When a neutral Ni vacancy (site 1 of 4) in Fe2Ni9Rh (P4/mmm, #123) (supercell of 48 atoms) is calculated with GGA-PBEsol, the average DOS within approximately ±0.4 eV of the Fermi level is 1.093 states/eV per atom, the spin polarisation in the vicinity of the Fermi level is -49.07 %, the cell spin magnetic moment is 49.06 μ_B and the maximum spin magnetic moment on a single atom is 2.881 μ_B.

We ran HSE03 on Hf2MnO3 (P-62c) and found that its average DOS within approximately ±0.4 eV of the Fermi level is 0.198 states/eV per atom, its maximum spin magnetic moment on a single atom is 4.158 μ_B and its ΔH_mix relative to HfO (P-62m) and MnO (P-62m) is 17.93 meV/atom.

When a Zn substitutional on Co (next to 11 Co and 1 Cr) in Co8Cr (I4/mmm, #139) (substituted fraction x = 1/24) is calculated with GGA-PBEsol (remark: doubtful), the average DOS within approximately ±0.4 eV of the Fermi level is 1.213 states/eV per atom, the spin polarisation in the vicinity of the Fermi level is -44.62 %, the cell spin magnetic moment is 24.11 μ_B and the maximum spin magnetic moment on a single atom is 1.582 μ_B.

We ran GGA-PBEsol on a Hf substitutional on Nb (site 2 of 7) in Nb13Ti3 (Amm2, #38) (7.69% Hf-doped) and found that its average DOS within approximately ±0.4 eV of the Fermi level is 1.488 states/eV per atom.

When As2RhZr6 (P31m, #157) is calculated with r2SCAN+D3(BJ), the average DOS within approximately ±0.4 eV of the Fermi level is 0.758 states/eV per atom.

When a Hf substitutional on Ta in Pd2RuTa (P4/mmm, #123) (substituted fraction x = 1/8) is calculated with GGA-PBEsol, the average DOS within approximately ±0.4 eV of the Fermi level is 0.688 states/eV per atom.

When HfPtAl (P-62c) is calculated with GGA-PBEsol, the average DOS within approximately ±0.4 eV of the Fermi level is 0.410 states/eV per atom.

When AlCu2Ti3 (P4/mmm, #123) is calculated with TPSS, the average DOS within approximately ±0.4 eV of the Fermi level is 1.065 states/eV per atom.